| Crystal | Case | Functional | Remark | Reacting H···C separation at the transition state [angstrom] | Reacting Ru···O separation at the transition state [angstrom] | Reacting O···H separation at the transition state [angstrom] | Reacting Ru···C separation at the transition state [angstrom] |
|---|---|---|---|---|---|---|---|
| amorphous SiO2 with 4.1×10¹⁴ OH/cm² | reaction O-H* + Ru(C6H6)(chd) → O-Ru(C6H6)(chd·H)* (Ru(C6H6)(chd) = (benzene)(1,3-cyclohexadiene)ruthenium) at a full inhibitor layer of acetic acid (bound by AcOH + OH* → C2H3O2* + H2O; 3.4 per nm²), less one molecule per cell,, supercell area of 1.45 nm² | r²SCAN+rVV10 | a spectator ligand has slipped on or left its metal; an unconfirmed saddle; one patch of a glass that a learned potential made; the slab has a lower form | 1.33 | 2.92 | 1.42 | 2.26 |